formula	case	method	remark	log10 k_fwd (s⁻¹ per site, unit coverages) at 200 °C	log10 k_fwd (s⁻¹ per site, unit coverages) at 300 °C	log10 k_fwd (s⁻¹ per site, unit coverages) at 400 °C	common logarithm of the rate constant of the back reaction in s⁻¹ per site, at 300 °C and unit coverages
hydrogen-transfer step H2O* + Me-amd* → OH* + HMe-amd* over Cu(111)	HMe-amd: N,N'-dimethylacetamidine, Me-amd: N,N'-dimethylacetamidinate	harmonic transition-state theory on optB88-vdW//rev-vdW-DF2	the same calculation in rev-vdW-DF2 missed its lab check on barriers	10.2	10.2	10.2	11.5